Calculated properties

crystal & theory & remark & formation energy when neutral (from solid Bi and bcc Mo) [eV] \\
\hline
free-standing 2H-MoS$_{2}$ monolayer with Bi at the Mo site & rev-vdW-DF2 & not checked against measurements & 6.24 \\